Simulation summary

Within SevenNet-0 (machine-learned potential), Ag2CdSiSe2Te2 (Fmm2, #42) is found to have a G_Hill of 9.26 GPa, an E_VRH of 25.88 GPa, an isotropic Poisson ratio (VRH) of 0.398, a longitudinal wave velocity of the polycrystalline aggregate of 3.171 km/s, an isotropic aggregate V_S of 1.305 km/s and a θ_D from the mean sound velocity of 142.5 K.
Within r²SCAN, a neutral native niobium interstitial (Nb_i) in Ta2Nb3C4 (C2/m, #12) (27-atom cell, μ_i = μ_i(pure element)) is found to have an energy of formation of 7.24 eV.